Calculated properties

r2SCAN on HSE06 geometries predicts that a nearest-neighbor F_{O}–Al_{Hf} pair in HfO2 (Pca21, orthorhombic) (charge +1, spin 1/2, on the O site with 3 Hf at a mean 2.10 Å, about C1 symmetry, nucleus: Hf with 7 O at 2.08 to 2.24 Å, 3.6 Å from the atom with the most spin) (remark: a lower, rearranged state exists; the electron may be partly the host's own; the isotropic part lacks core polarization) has an isotropic ¹⁷⁷Hf hyperfine coupling a of -10.9 MHz and an axial ¹⁷⁷Hf hyperfine coupling b (A∥ = a + 2b) of 0.26 MHz.